Task: estimate the PET-OMat-S (machine-learned potential) result for monoclinic NiKSbBr<sub>2</sub>Cl<sub>4</sub> (space group C2).
Answer: shear modulus (Hill average) 5.90 GPa, Young's modulus (Hill average) 15.71 GPa, Poisson's ratio (Hill average) 0.333, longitudinal speed of sound in a polycrystal 2.763 km/s, transverse speed of sound in a polycrystal 1.383 km/s and elastic Debye temperature 146.7 K

Q: What does SevenNet-0 (machine-learned potential) give for OsRhPtNi (space group Pmmm)?
A: The shear modulus (Hill average) is 70.69 GPa, the Young's modulus (Hill average) is 195.1 GPa, the Poisson's ratio (Hill average) is 0.380, the longitudinal speed of sound in a polycrystal is 4.718 km/s, the transverse speed of sound in a polycrystal is 2.079 km/s and the elastic Debye temperature is 290.7 K.

Q: What does GGA-PBEsol give for cubic Pd<sub>2</sub>Sc (space group Fd-3m)?
A: The shear modulus (Hill average) is 59.40 GPa, the Young's modulus (Hill average) is 157.9 GPa, the elastic constant C11 is 206.4 GPa, the elastic constant C12 is 127.4 GPa, the elastic constant C44 is 78.11 GPa and the Poisson's ratio (Hill average) is 0.329.

Task: estimate the GGA-PBEsol result for monoclinic HfZrSr<sub>2</sub>O<sub>6</sub> (space group C2/m).
Answer: shear modulus (Hill average) 84.28 GPa, Young's modulus (Hill average) 215.4 GPa, Poisson's ratio (Hill average) 0.278, longitudinal speed of sound in a polycrystal 6.444 km/s and transverse speed of sound in a polycrystal 3.573 km/s

Task: estimate the PET-OMat-S (machine-learned potential) result for Ag2CuInS4 (space group Ama2).
Answer: shear modulus (Hill average) 11.24 GPa, Young's modulus (Hill average) 31.74 GPa, highest zone-centre vibration of the computed cell 293.9 cm⁻¹, energy relative to the I-4 order 14.05 meV/atom, Poisson's ratio (Hill average) 0.412 and longitudinal speed of sound in a polycrystal 3.945 km/s

Task: estimate the PET-OMat-S (machine-learned potential) result for Ni2AgCu2 (space group I4mm).
Answer: shear modulus (Hill average) 49.71 GPa, Young's modulus (Hill average) 133.8 GPa, elastic constant C11 219.4 GPa, elastic constant C12 86.64 GPa, elastic constant C13 130.8 GPa and elastic constant C33 162.0 GPa

Task: estimate the SevenNet-l3i5 (machine-learned potential) result for orthorhombic TiTe<sub>3</sub>Se (space group Ama2).
Answer: shear modulus (Hill average) 9.61 GPa, Young's modulus (Hill average) 24.41 GPa, Poisson's ratio (Hill average) 0.270, longitudinal speed of sound in a polycrystal 2.301 km/s, transverse speed of sound in a polycrystal 1.292 km/s and elastic Debye temperature 138.7 K

Task: estimate the SevenNet-l3i5+D3(BJ) (machine-learned potential) result for Ga4TeSe2S (space group P3m1).
Answer: shear modulus (Hill average) 10.92 GPa, Young's modulus (Hill average) 29.07 GPa, elastic constant C11 62.41 GPa, elastic constant C12 27.39 GPa, elastic constant C13 13.88 GPa and elastic constant C33 37.11 GPa

Task: estimate the PET-OMAD-S (machine-learned potential) result for monoclinic Cd<sub>5</sub>S<sub>2</sub>Se<sub>2</sub>Te (space group C2/m).
Answer: shear modulus (Hill average) 29.05 GPa, Young's modulus (Hill average) 75.37 GPa, Poisson's ratio (Hill average) 0.297, longitudinal speed of sound in a polycrystal 3.851 km/s, transverse speed of sound in a polycrystal 2.069 km/s and elastic Debye temperature 244.3 K

Q: What does MACE-MPA-0 (machine-learned potential) give for tetragonal CdPt<sub>2</sub>Sc (space group P4/mmm)?
A: The shear modulus (Hill average) is 44.95 GPa, the Young's modulus (Hill average) is 121.5 GPa, the elastic constant C11 is 162.8 GPa, the elastic constant C12 is 141.1 GPa, the elastic constant C13 is 103.8 GPa and the elastic constant C33 is 200.8 GPa.

Task: estimate the MACE-MPA-0 (machine-learned potential) result for monoclinic Fe<sub>7</sub>TiZr (space group Cm).
Answer: shear modulus (Hill average) 60.61 GPa, Young's modulus (Hill average) 161.0 GPa, Poisson's ratio (Hill average) 0.328, longitudinal speed of sound in a polycrystal 5.678 km/s, transverse speed of sound in a polycrystal 2.872 km/s and elastic Debye temperature 404.5 K

Q: What does EAM (force field) give for tetragonal Pt<sub>7</sub>Mo (space group I4/mmm)?
A: The shear modulus (Hill average) is 54.32 GPa, the Young's modulus (Hill average) is 152.1 GPa, the elastic constant C11 is 302.1 GPa, the elastic constant C12 is 227.0 GPa, the elastic constant C13 is 231.2 GPa and the elastic constant C33 is 301.7 GPa.

Q: What does MACE-MPA-0 (machine-learned potential) give for orthorhombic AlTlCu<sub>2</sub>Se<sub>4</sub> (space group Ama2)?
A: The shear modulus (Hill average) is 16.60 GPa, the Young's modulus (Hill average) is 44.57 GPa, the highest zone-centre vibration of the computed cell is 317.4 cm⁻¹, the energy relative to the I-42m order is 26.13 meV/atom, the Poisson's ratio (Hill average) is 0.342 and the longitudinal speed of sound in a polycrystal is 3.475 km/s.

Q: What does MACE-MPA-0 (machine-learned potential) give for tetragonal Mn<sub>2</sub>BaPAs (space group I4mm)?
A: The shear modulus (Hill average) is 45.58 GPa, the Young's modulus (Hill average) is 114.9 GPa, the elastic constant C11 is 131.7 GPa, the elastic constant C12 is 48.62 GPa, the elastic constant C13 is 58.58 GPa and the elastic constant C33 is 125.3 GPa.

Task: estimate the PET-OMAD-S (machine-learned potential) result for triclinic Na<sub>2</sub>BaGeSSe<sub>3</sub> (space group P1).
Answer: shear modulus (Hill average) 17.68 GPa, Young's modulus (Hill average) 43.90 GPa, highest zone-centre vibration of the computed cell 358.9 cm⁻¹, energy relative to the Cm order -4.775 meV/atom, Poisson's ratio (Hill average) 0.241 and longitudinal speed of sound in a polycrystal 3.468 km/s

Q: What does PET-OMat-S (machine-learned potential) give for orthorhombic PtEu (space group Cmcm)?
A: The shear modulus (Hill average) is 26.52 GPa, the Young's modulus (Hill average) is 70.17 GPa, the Poisson's ratio (Hill average) is 0.323, the longitudinal speed of sound in a polycrystal is 2.951 km/s, the transverse speed of sound in a polycrystal is 1.508 km/s and the elastic Debye temperature is 172.7 K.

Q: What does PET-OMat-S (machine-learned potential) give for trigonal Bi<sub>4</sub>In<sub>2</sub>CuNi (space group P3m1)?
A: The shear modulus (Hill average) is 14.06 GPa, the Young's modulus (Hill average) is 38.66 GPa, the elastic constant C11 is 69.28 GPa, the elastic constant C12 is 40.08 GPa, the elastic constant C13 is 44.14 GPa and the elastic constant C33 is 69.13 GPa.

Task: estimate the GGA-PBEsol result for orthorhombic lutetium tantalate (space group Cmc2<sub>1</sub>).
Answer: shear modulus (Hill average) 66.01 GPa, Young's modulus (Hill average) 164.2 GPa, Poisson's ratio (Hill average) 0.244, longitudinal speed of sound in a polycrystal 4.671 km/s and transverse speed of sound in a polycrystal 2.718 km/s

Q: What does SevenNet-l3i5 (machine-learned potential) give for monoclinic LiNaCs<sub>4</sub>B<sub>2</sub>P<sub>4</sub> (space group Cm)?
A: The shear modulus (Hill average) is 6.15 GPa, the Young's modulus (Hill average) is 15.37 GPa, the Poisson's ratio (Hill average) is 0.250, the longitudinal speed of sound in a polycrystal is 2.462 km/s, the transverse speed of sound in a polycrystal is 1.421 km/s and the elastic Debye temperature is 147.7 K.

Q: What does PET-OMAD-S (machine-learned potential) give for monoclinic B<sub>6</sub>P<sub>5</sub>Sb (space group Cm)?
A: The shear modulus (Hill average) is 115.2 GPa, the Young's modulus (Hill average) is 274.7 GPa, the Poisson's ratio (Hill average) is 0.193, the Vickers hardness (empirical estimate) is 17.39 GPa, the longitudinal speed of sound in a polycrystal is 8.940 km/s and the transverse speed of sound in a polycrystal is 5.516 km/s.

Task: estimate the PET-OMat-S (machine-learned potential) result for CeFe2In3 (space group P6/mmm).
Answer: shear modulus (Hill average) 36.59 GPa, Young's modulus (Hill average) 93.73 GPa, elastic constant C11 107.5 GPa, elastic constant C12 44.60 GPa, elastic constant C13 52.80 GPa and elastic constant C33 131.0 GPa

Q: What does SevenNet-l3i5 (machine-learned potential) give for tetragonal CuIr<sub>5</sub> (space group P4/mmm)?
A: The shear modulus (Hill average) is 101.9 GPa, the Young's modulus (Hill average) is 275.0 GPa, the elastic constant C11 is 471.5 GPa, the elastic constant C12 is 198.2 GPa, the elastic constant C13 is 263.0 GPa and the elastic constant C33 is 355.9 GPa.

Q: What does GGA-PBEsol give for monoclinic In<sub>3</sub>BAs<sub>4</sub> (space group Cm)?
A: The shear modulus (Hill average) is 31.35 GPa, the Young's modulus (Hill average) is 81.12 GPa, the Poisson's ratio (Hill average) is 0.294, the Vickers hardness (empirical estimate) is 4.734 GPa, the longitudinal speed of sound in a polycrystal is 4.343 km/s and the transverse speed of sound in a polycrystal is 2.347 km/s.

Q: What does PET-OMat-S+D3(BJ) (machine-learned potential) give for monoclinic VBaI<sub>4</sub> (space group P2/m)?
A: The shear modulus (Hill average) is 7.86 GPa, the Young's modulus (Hill average) is 20.00 GPa and the Poisson's ratio (Hill average) is 0.273.

Q: What does SevenNet-l3i5 (machine-learned potential) give for orthorhombic AlCu<sub>5</sub>AgRh (space group Pmm2)?
A: The shear modulus (Hill average) is 38.25 GPa, the Young's modulus (Hill average) is 105.6 GPa, the Poisson's ratio (Hill average) is 0.380, the longitudinal speed of sound in a polycrystal is 4.768 km/s, the transverse speed of sound in a polycrystal is 2.098 km/s and the elastic Debye temperature is 297.8 K.

Task: estimate the MACE-MPA-0 (machine-learned potential) result for tetragonal Ni<sub>2</sub>PdFeN (space group P4/mmm).
Answer: shear modulus (Hill average) 75.36 GPa, Young's modulus (Hill average) 198.1 GPa, elastic constant C11 293.8 GPa, elastic constant C12 134.4 GPa, elastic constant C13 120.4 GPa and elastic constant C33 265.3 GPa

Task: estimate the PET-MAD-S 1.6 (machine-learned potential) result for tetragonal AlGa<sub>2</sub>InP<sub>4</sub> (space group P-42m).
Answer: shear modulus (Hill average) 42.60 GPa, Young's modulus (Hill average) 107.5 GPa, elastic constant C11 112.4 GPa, elastic constant C12 55.30 GPa, elastic constant C13 56.15 GPa and elastic constant C33 115.3 GPa

Task: estimate the MACE-MPA-0 (machine-learned potential) result for monoclinic Ni<sub>8</sub>Co<sub>2</sub>Mn (space group C2/m).
Answer: shear modulus (Hill average) 97.30 GPa, Young's modulus (Hill average) 250.0 GPa, Poisson's ratio (Hill average) 0.285, longitudinal speed of sound in a polycrystal 6.092 km/s, transverse speed of sound in a polycrystal 3.343 km/s and elastic Debye temperature 496.9 K

Task: estimate the MACE-MPA-0 (machine-learned potential) result for trigonal CrLiRb<sub>2</sub>H<sub>6</sub> (space group P-3m1).
Answer: shear modulus (Hill average) 8.39 GPa, Young's modulus (Hill average) 21.63 GPa, elastic constant C11 36.42 GPa, elastic constant C12 11.38 GPa, elastic constant C13 -0.29 GPa and elastic constant C33 60.28 GPa

Q: What does PET-MAD-S 1.6 (machine-learned potential) give for Ba2IrRhAs2F2 (space group P-4m2)?
A: The shear modulus (Hill average) is 31.89 GPa, the Young's modulus (Hill average) is 82.74 GPa, the elastic constant C11 is 123.9 GPa, the elastic constant C12 is 40.53 GPa, the elastic constant C13 is 51.48 GPa and the elastic constant C33 is 83.60 GPa.

Q: What does PET-MAD-S 1.6 (machine-learned potential) give for CaAg4P2 (space group Cmmm)?
A: The shear modulus (Hill average) is 23.87 GPa, the Young's modulus (Hill average) is 64.89 GPa, the Poisson's ratio (Hill average) is 0.359, the longitudinal speed of sound in a polycrystal is 3.984 km/s, the transverse speed of sound in a polycrystal is 1.868 km/s and the elastic Debye temperature is 236.7 K.

Task: estimate the SevenNet-l3i5 (machine-learned potential) result for RbLiGeF6 (space group P312).
Answer: shear modulus (Hill average) 14.04 GPa, Young's modulus (Hill average) 36.22 GPa, elastic constant C11 52.18 GPa, elastic constant C12 21.66 GPa, elastic constant C13 17.00 GPa and elastic constant C33 44.31 GPa